Computed values

Formula & Symmetry & Method & Polycrystalline shear wave velocity [km s⁻¹] & Elastic Debye temperature θ$_{D}$ [K] \\
\hline
CoNiO$_{3}$ & R3c & SevenNet-l3i5 (machine-learned potential) & 2.521 & 405.5 \\
GaAl$_{3}$As$_{2}$Sb$_{2}$ & Pm & GGA-PBEsol & 2.784 & 311.7 \\
Al3InP4 & P-43m & PET-OMat-S (machine-learned potential) & 3.734 & 440.5 \\
Cu$_{3}$Rh & Pm$\bar{3}$m & PET-MAD-S 1.6 (machine-learned potential) & 2.419 & 350.8 \\
Ga$_{4}$ScAlN$_{6}$ & Cm & GGA-PBE & 4.104 & 594.5 \\
ordered Al$_{0.25}$In$_{0.75}$As & P$\bar{4}$3m & PET-OMAD-S (machine-learned potential) & 2.267 & 251.8 \\
Ge$_{2}$SnSiO$_{8}$ & Immm & MACE-MPA-0 (machine-learned potential) & 4.449 & 683.4 \\
TiSn$_{3}$S$_{4}$TeSe$_{3}$ & Cm & PET-OMAD-S (machine-learned potential) & 1.992 & 227.5 \\